Calculated properties

[r2SCAN] TaMnGe (P-62m), (11-21) surface, ending in MnGe over Ta and, on the other side, ending in 2 Ge over 2 Ta: surface energy γ̄ (mean of top and bottom surfaces) = 1.87 J/m2, average of the principal surface stresses (mean of both faces, tension positive) = 2.1 N/m
[r2SCAN] C₃Si₂Ti₅ MAX phase(0001) surface, Ti-terminated, with C beneath and, on the other side, Si-terminated, with Ti and C beneath: surface energy γ̄ (mean of top and bottom surfaces) = 2.81 J/m2, average of the principal surface stresses (mean of both faces, tension positive) = -0.3 N/m
[r2SCAN] O₄Pd₂Y(101) surface (I4₁/a), O-terminated, with YO beneath and, on the other side, O-terminated, with O and 3 Pd beneath: surface energy γ̄ (mean of top and bottom surfaces) = 1.62 J/m2, average of the principal surface stresses (mean of both faces, tension positive) = 0.4 N/m
[r2SCAN] InSe₂Ta(101̄1) surface (P6̄m2), terminated by a half layer of Se, with Se and Ta beneath and, on the other side, terminated by a half layer of Se, with In beneath: surface energy γ̄ (mean of top and bottom surfaces) = 0.58 J/m2, average of the principal surface stresses (mean of both faces, tension positive) = 0.4 N/m
[r2SCAN] Ge₂LaMgPd(101) surface (I4̄m2), terminated by a half layer of La, with Mg beneath and, on the other side, terminated by a half layer of La, with Pd beneath: surface energy γ̄ (mean of top and bottom surfaces) = 1.31 J/m2, average of the principal surface stresses (mean of both faces, tension positive) = 0.6 N/m
[r2SCAN+rVV10] SbSc₂Te(101̄1) surface (P6₃/mmc), Sc-terminated, with Sb beneath and, on the other side, Te-terminated, with Sc and Sb beneath: surface energy γ̄ (mean of top and bottom surfaces) = 0.99 J/m2, average of the principal surface stresses (mean of both faces, tension positive) = 0.6 N/m
[r2SCAN] Ca₁₂InZn₅(011) surface (Immm), terminated by 2 Ca, with Zn beneath: surface energy γ̄ (mean of top and bottom surfaces) = 0.64 J/m2, average of the principal surface stresses (mean of both faces, tension positive) = 0.7 N/m
[r2SCAN] IrRhZr₄(101) surface (I422), Zr-terminated, with Ir beneath and, on the other side, Zr-terminated, with Rh beneath: surface energy γ̄ (mean of top and bottom surfaces) = 1.86 J/m2, average of the principal surface stresses (mean of both faces, tension positive) = 2.0 N/m